Simulation summary

crystal  symmetry  case  method  remark  separation of the sodium–chlorine neighbours most extended by the load at 22.5% applied tensile strain [Å]  separation of the sodium–chlorine neighbours most extended by the load at 25% applied tensile strain [Å]  separation of the sodium–chlorine neighbours most extended by the load at 27.5% applied tensile strain [Å]  separation of the sodium–chlorine neighbours most extended by the load at 30% applied tensile strain [Å]  separation of the sodium–chlorine neighbours most extended by the load at 32.5% applied tensile strain [Å]  separation of the sodium–chlorine neighbours most extended by the load at 35% applied tensile strain [Å]
NaCl (common salt)  Fm-3m, #225  in tension along [111], other stresses relaxed  r2SCAN  past the first instability in r2SCAN  2.965  2.991  3.019  3.049  3.080  3.112